{"formula": "wurtzite ZnO(10-10) bearing 11.9 F per nm² after fluorination", "case": "surface Zn atom (bonded to 2 F and 2 O, and to F of the adsorbate; 1.3 Å below the adsorbate-free surface's top heavy atom) beside reacted XeF2 (split into FXe (on O) and F (on Zn)), 0.75 nm⁻² coverage", "xc": "PBEsol ΔSCF on r2SCAN+rVV10 geometries", "remark": "its lab check passed, but had no case like this; the surface is metastable, as it has a lower form; its calibration, in a metal, may not carry over; other products may be lower", "core-level Zn 2p3/2 binding energy (from the vacuum level of the adsorbate-free surface, calibrated to one measured line) [eV]": 1028.25}